First-principles data

[scalar-relativistic MP2] magnesium–manganese neutral-atom pair in isolation, lowest electronic state found, relative to the separate atoms (remark: not checked against measurements; less sure, as one determinant describes the pair poorly): interaction energy ΔE_int at 0.8 Å = 148.7 eV, interaction energy ΔE_int at 1.2 Å = 26.79 eV, interaction energy ΔE_int at 1.3 Å = 18.89 eV, interaction energy ΔE_int at 1.4 Å = 13.61 eV, interaction energy ΔE_int at 1.5 Å = 10.21 eV, interaction energy ΔE_int at 1.6 Å = 8.029 eV
[scalar-relativistic CCSD(T)] osmium–bismuth neutral-atom pair in isolation, lowest electronic state found, relative to the separate atoms (remark: not checked against measurements; lacks spin-orbit coupling, which matters here; less sure, as one determinant describes the pair poorly): interaction energy ΔE_int at 1.6 Å = 28.35 eV
[scalar-relativistic r²SCAN] chromium–technetium neutral-atom pair in isolation, lowest electronic state found, relative to the separate atoms (remark: not checked against measurements): interaction energy ΔE_int at 0.25 Å = 10538.4 eV, interaction energy ΔE_int at 0.3 Å = 6926.8 eV, interaction energy ΔE_int at 0.35 Å = 4622.3 eV, interaction energy ΔE_int at 0.4 Å = 3220.7 eV, interaction energy ΔE_int at 0.45 Å = 2311.3 eV, interaction energy ΔE_int at 0.5 Å = 1693.4 eV
[scalar-relativistic Hartree-Fock] lithium–nickel neutral-atom pair in isolation, lowest electronic state found, relative to the separate atoms (remark: not checked against measurements): interaction energy ΔE_int at 0.3 Å = 714.9 eV, interaction energy ΔE_int at 0.35 Å = 481.9 eV, interaction energy ΔE_int at 0.4 Å = 338.3 eV, interaction energy ΔE_int at 0.45 Å = 246.0 eV, interaction energy ΔE_int at 0.5 Å = 183.7 eV, interaction energy ΔE_int at 0.6 Å = 106.8 eV
[scalar-relativistic MP2] cobalt–iridium neutral-atom pair in isolation, lowest electronic state found, relative to the separate atoms (remark: not checked against measurements; lacks spin-orbit coupling, which matters here; far from CCSD(T), as second order isn't enough): interaction energy ΔE_int at 1.3 Å = 26.52 eV, interaction energy ΔE_int at 1.4 Å = 13.76 eV
[scalar-relativistic r²SCAN] argon–palladium neutral-atom pair in isolation, lowest electronic state found, relative to the separate atoms (remark: not checked against measurements): interaction energy ΔE_int at 0.6 Å = 860.9 eV, interaction energy ΔE_int at 0.7 Å = 517.6 eV, interaction energy ΔE_int at 0.8 Å = 305.1 eV, interaction energy ΔE_int at 0.9 Å = 183.1 eV, interaction energy ΔE_int at 1 Å = 113.4 eV, interaction energy ΔE_int at 1.1 Å = 72.22 eV
[scalar-relativistic ωB97M-V] argon–nickel neutral-atom pair in isolation, lowest electronic state found, relative to the separate atoms (remark: not checked against measurements): interaction energy ΔE_int at 0.5 Å = 968.6 eV, interaction energy ΔE_int at 0.6 Å = 528.9 eV, interaction energy ΔE_int at 0.7 Å = 288.6 eV, interaction energy ΔE_int at 0.8 Å = 166.0 eV, interaction energy ΔE_int at 0.9 Å = 100.9 eV, interaction energy ΔE_int at 1 Å = 63.77 eV
[scalar-relativistic r²SCAN] magnesium–rhodium neutral-atom pair in isolation, lowest electronic state found, relative to the separate atoms (remark: not checked against measurements): interaction energy ΔE_int at 1.1 Å = 56.56 eV, interaction energy ΔE_int at 1.2 Å = 35.51 eV, interaction energy ΔE_int at 1.3 Å = 22.28 eV, interaction energy ΔE_int at 1.4 Å = 14.01 eV, interaction energy ΔE_int at 1.5 Å = 8.826 eV, interaction energy ΔE_int at 1.6 Å = 5.208 eV
[scalar-relativistic PBE0] hydrogen–silicon neutral-atom pair in isolation, lowest electronic state found, relative to the separate atoms (remark: not checked against measurements): interaction energy ΔE_int at 0.25 Å = 233.6 eV, interaction energy ΔE_int at 0.3 Å = 163.3 eV, interaction energy ΔE_int at 0.35 Å = 120.3 eV, interaction energy ΔE_int at 0.4 Å = 92.00 eV, interaction energy ΔE_int at 0.45 Å = 71.89 eV, interaction energy ΔE_int at 0.5 Å = 56.73 eV
[scalar-relativistic Hartree-Fock] rubidium–silver neutral-atom pair in isolation, lowest electronic state found, relative to the separate atoms (remark: not checked against measurements): interaction energy ΔE_int at 0.3 Å = 10418.3 eV, interaction energy ΔE_int at 0.35 Å = 7079.6 eV, interaction energy ΔE_int at 0.4 Å = 5029.3 eV, interaction energy ΔE_int at 0.45 Å = 3534.5 eV, interaction energy ΔE_int at 0.5 Å = 2550.4 eV, interaction energy ΔE_int at 0.6 Å = 1443.9 eV
[scalar-relativistic Hartree-Fock] copper–rhodium neutral-atom pair in isolation, lowest electronic state found, relative to the separate atoms (remark: not checked against measurements): interaction energy ΔE_int at 0.3 Å = 8270.2 eV, interaction energy ΔE_int at 0.35 Å = 5556.2 eV, interaction energy ΔE_int at 0.4 Å = 3846.8 eV, interaction energy ΔE_int at 0.45 Å = 2758.4 eV, interaction energy ΔE_int at 0.5 Å = 2024.4 eV, interaction energy ΔE_int at 0.6 Å = 1053.6 eV
[scalar-relativistic r²SCAN] helium–sodium neutral-atom pair in isolation, lowest electronic state found, relative to the separate atoms (remark: not checked against measurements): interaction energy ΔE_int at 0.6 Å = 55.86 eV, interaction energy ΔE_int at 0.7 Å = 37.53 eV, interaction energy ΔE_int at 0.8 Å = 24.66 eV, interaction energy ΔE_int at 0.9 Å = 16.01 eV, interaction energy ΔE_int at 1 Å = 10.36 eV, interaction energy ΔE_int at 1.1 Å = 6.719 eV
[scalar-relativistic ωB97M-V] an isolated pair of neutral Rb and Mo atoms, lowest electronic state found, relative to the separate atoms (remark: not checked against measurements): interaction energy ΔE_int at 2.4 Å = 0.732 eV, interaction energy ΔE_int at 2.6 Å = 0.015 eV, interaction energy ΔE_int at 2.8 Å = -0.435 eV, interaction energy ΔE_int at 3 Å = -0.701 eV
[scalar-relativistic MP2] vanadium–iridium neutral-atom pair in isolation, lowest electronic state found, relative to the separate atoms (remark: not checked against measurements; lacks spin-orbit coupling, which matters here; less sure, as one determinant describes the pair poorly; far from CCSD(T), as second order isn't enough): interaction energy ΔE_int at 1.8 Å = -6.051 eV
[scalar-relativistic Hartree-Fock] lutetium–bismuth neutral-atom pair in isolation, lowest electronic state found, relative to the separate atoms (remark: not checked against measurements): interaction energy ΔE_int at 0.45 Å = 7799.4 eV, interaction energy ΔE_int at 0.5 Å = 5453.2 eV, interaction energy ΔE_int at 0.6 Å = 2795.8 eV, interaction energy ΔE_int at 0.7 Å = 1552.6 eV, interaction energy ΔE_int at 0.8 Å = 903.9 eV, interaction energy ΔE_int at 0.9 Å = 547.6 eV
[scalar-relativistic Hartree-Fock] an isolated pair of neutral V and W atoms, lowest electronic state found, relative to the separate atoms (remark: not checked against measurements): interaction energy ΔE_int at 0.3 Å = 9479.3 eV, interaction energy ΔE_int at 0.35 Å = 6320.0 eV, interaction energy ΔE_int at 0.4 Å = 4304.9 eV, interaction energy ΔE_int at 0.45 Å = 2999.9 eV, interaction energy ΔE_int at 0.5 Å = 2144.9 eV, interaction energy ΔE_int at 0.6 Å = 1168.0 eV